Calculated properties

r2SCAN+U predicts that Fr$_2$Ti$_2$O$_5$ in C2/m has a maximum phonon frequency of 901 cm⁻¹, a highest longitudinal-optic mode frequency at the Brillouin zone centre of 901 cm⁻¹, a centroid of the phonon DOS of 310 cm⁻¹, a Debye temperature from the mean phonon frequency of 594 K, a max. phononic bandgap width of 34 cm⁻¹ and a vibrational zero-point energy of 57.6 meV/atom.

r2SCAN meta-GGA gives MgBeS$_2$ in Cm (calculated at 600 K) a median phonon MFP for thermal transport of 27 nm, a median group velocity of heat-carrying phonons of 3.7 km/s and a median lifetime of heat-carrying phonons of 7.2 ps.